Calculated properties

crystal & case & functional & remark & result \\
\hline
1,3-dimethylimidazol-2-ylidene adsorbed on amorphous SiO2 with 2.1 OSiMe3 and 2.1 OH per nm² & coverage 0.69 per nm², intact & rev-vdW-DF2//r2SCAN+rVV10 & not checked against measurements; distant slab atoms move, so it may depend on the cell's size; one small patch, and a learned potential made the glass; the surface is metastable, as it has a lower form; at best metastable, as a reacted form is lower in r2SCAN+rVV10; a bond of the surface opens & adsorption energy (negative if bound) -0.74 eV \\
Pt(MeCp)Me3 adsorbed on hydroxylated α-Al2O3(0001), with 15.3 bridging OH per nm² & coverage 0.73 per nm², intact & HSE06-D3//r2SCAN+rVV10 & not checked against measurements & adsorption energy (negative if bound) -0.90 eV \\
SiCl4/m-HfO2(-111) (clean surface) & coverage 0.76 per nm², intact & RPBE-D3//r2SCAN+rVV10 & not checked against measurements; at best metastable, as a reacted form is lower in r2SCAN+rVV10 & adsorption energy (negative if bound) -1.17 eV \\
Rh(211) with adsorbed C6H6 & - & r2SCAN+rVV10//rev-vdW-DF2 & the same calculation in rev-vdW-DF2 missed its lab check; the slab's lower magnetic state isn't used & adsorption energy E_ads (negative = bound) -2.94 eV; E_form using CH4 gas and H2 gas as references 4.33 eV \\
SiH3(NMe2) adsorbed on Si(100)-(2×1), with one Cl on each dimer atom & coverage 0.85 per nm², intact & RPA+rSE@PBEsol//r2SCAN+rVV10 & not checked against measurements & adsorption energy (negative if bound) -0.34 eV \\
O3 adsorbed on bare bixbyite Y2O3(111) & coverage 0.52 per nm², intact & rev-vdW-DF2//r2SCAN+rVV10 & its spin isn't that in which it was relaxed; the gap nearly closes, so it's sensitive to the cell and method & adsorption energy (negative if bound) -1.59 eV \\
InMe3 adsorbed on bare rutile TiO2(110) & coverage 0.87 per nm², intact & r2SCAN+rVV10 & not checked against measurements; depends on the slab's thickness; at best metastable, as a reacted form is lower in r2SCAN+rVV10 & adsorption energy (negative if bound) -1.05 eV \\
cyclo[CH2CH2CH2CH2CH2](ads) on Ru(10-15) & - & r2SCAN+rVV10//rev-vdW-DF2 & the same calculation in rev-vdW-DF2 missed its lab check & adsorption energy E_ads (negative = bound) -1.04 eV; E_form using CH4 gas and H2 gas as references 2.88 eV \\
CH3 on the bare molybdenum (110) surface & coverage 0.89 per nm², intact & rev-vdW-DF2 & the same calculation in r2SCAN+rVV10 missed its lab check & adsorption energy (negative if bound) -2.69 eV \\
Ni(111) with adsorbed SiH4 & - & r2SCAN+rVV10//rev-vdW-DF2 & the same calculation in rev-vdW-DF2 missed its lab check; some starts fell apart, so it may be short-lived & adsorption energy E_ads (negative = bound) -2.15 eV \\
SiMe3(OMe) adsorbed on bare Ge(100), with buckled dimers (p(2×2)) & coverage 0.78 per nm², intact & r2SCAN+rVV10 & this method missed its lab check & adsorption energy (negative if bound) -1.03 eV \\
atomic F adsorbed on bare TiN(111), ending in Ti & coverage 1.08 per nm² & r2SCAN+rVV10 & this method missed its lab check; the slab's magnetism is unchecked; the slab's magnetism is probably much exaggerated & adsorption energy (negative if bound) -6.45 eV; ΔE_ads relative to ½ F2(g) -5.59 eV \\